At the r2SCAN+U level, rhombohedral bismuth chromite in R3c shows a G of 77 GPa and a Young's modulus of elasticity of 194 GPa.
According to r²SCAN, cubic SrPt3O4 in Pm-3n has a G of 70 GPa and a Young's modulus of elasticity of 189 GPa.